Simulation summary

| Compound | System | Theory | Remark | Increase in IIR per cell, reported as one line of the same peak amplitude [km/mol] |
|---|---|---|---|---|
| amorphous HfO2 slab bearing 6.7 OH per square nanometer of surface | gain peak (mostly the O-H stretch of hydrogen-bonded OH bonded to two Hf) in the infrared difference spectrum (after less before, reacting groups only, field normal to the surface, 20 cm-1 line width) of the step O-H* + O-HfCl3* → (O)2HfCl2* + HCl (earlier: HfCl4 binds at O-H and loses Cl as HCl), supercell cross-section 1.2 nm² | r²SCAN+rVV10 | not checked against measurements; one small patch, and a learned potential made the glass; the product may have lower forms | 33 |